Compound & System & Functional & Remark & Tungsten 4f7/2 electron binding energy below the Fermi level after calibration against a single experimental peak [eV] & ΔBE(W 4f7/2) vs. the substrate peak [eV] \\
\hline
bare W(110) & surface W atom (bonded to 10 W, and to Si and Cl of the adsorbate; 0.1 Å above the adsorbate-free surface's top heavy atom) beside reacted Si(nPr)Cl3 (split into C3H7Si (on W) and 3 × Cl (on W)), coverage 0.88 per nm² & PBEsol ΔSCF on r²SCAN+rVV10 geometries & its lab check passed, but had no case like this; other products may be lower & 31.24 & -0.15 \\